Computed values

monoclinic zirconia in P21/c, Au-for-Zr substitution, M_tot = 1 μ_B at q = +2, M_tot = 0 μ_B at q = +1, metastable state at q = +1 by DFT-HSE06 (remark: the host also self-traps holes; such energies were too low in their lab check) -> vertical photoionization energy (hole release from charge +2) 1.55 eV